DFT results

Compound	System	Functional	Remark	Activation barrier (from the adsorbed state) [eV]	Transition-state energy (relative to the separated reactants) [eV]	Reaction energy (from the separated reactants to the adsorbed products) [eV]
methylated amorphous SiO2 (a model of SiOCH), with 2.8 Si-CH3 and 1.4 OH per nm², carrying the product of O-H* + RuCp2 → O-Ru(C5H5)* + CpH	reaction Ru(C5H5)* + H2 → RuH(C5H5)* + H* (with that H on an atom that held the fragment), 1.45 nm² supercell	HSE06-D3(BJ)//r²SCAN+rVV10	not checked against measurements; one patch of a glass that a learned potential made; the slab may have a lower form	0.93	0.42	0.28